{"compound": "monoclinic intermetallic FeCoAu₄", "space_group": "Pm, No. 6", "method": "HSE06", "calculated band gap [eV]": 0.00}
{"compound": "hexagonal intermetallic Hf₂Mn₃Ga(101̄0) slab", "space_group": "P6₃/mmc, No. 194", "system": "8.5 Å slab", "method": "HSE06", "calculated band gap [eV]": 0.00}